DFT results

Task: estimate the rev-vdW-DF2 result for orthorhombic TiTaMo₅ [Fmm2] (remark: doubtful: it includes the strain energy of another functional's geometry).
Answer: energy of formation -0.06 eV per atom

Task: estimate the r2SCAN meta-GGA result for PbZn4S4Te [Imm2].
Answer: energy of formation -0.73 eV per atom

Q: What does HSE06 hybrid DFT give for Sr4SO3 [P-43m] (remark: doubtful: it includes the strain energy of another functional's geometry)?
A: The energy of formation is -2.40 eV per atom.

Task: estimate the MACE-MPA-0 (machine-learned potential) result for CsKCuBrCl6 [P4/nmm].
Answer: energy of formation -1.12 eV per atom

Q: What does DFT (PBEsol) give for RbCaCl3 [P4/mbm]?
A: The energy of formation is -2.32 eV per atom.

Q: What does DFT-LDA give for monoclinic Pt₂Ge₂TeSe [P2₁] (remark: doubtful: it includes the strain energy of another functional's geometry)?
A: The energy of formation is -0.45 eV per atom.

Task: estimate the HSE06+D3(BJ) result for NbSn2PtSe8 [P2/m] (remark: doubtful: it includes the strain energy of another functional's geometry).
Answer: energy of formation -0.47 eV per atom

Task: estimate the r2SCAN meta-GGA result for rhombohedral Cu₂Se₃ [R3̄m] (remark: doubtful: it includes the strain energy of another functional's geometry).
Answer: energy of formation -0.03 eV per atom

Q: What does optB86b-vdW give for monoclinic Y₂CuAgSe₄ [Pm] (remark: doubtful: it includes the strain energy of another functional's geometry)?
A: The energy of formation is -1.22 eV per atom.

Q: What does BLYP give for tetragonal NaBiTi₂O₆ [P4mm] (remark: doubtful: it includes the strain energy of another functional's geometry)?
A: The energy of formation is -2.55 eV per atom.

Task: estimate the DFT (PBEsol) result for Sc2MnCuAl4 [Amm2].
Answer: energy of formation -0.38 eV per atom

Q: What does DFT (PBEsol) give for rhombohedral Sr₃Bi₂ [R3̄c]?
A: The energy of formation is -0.83 eV per atom.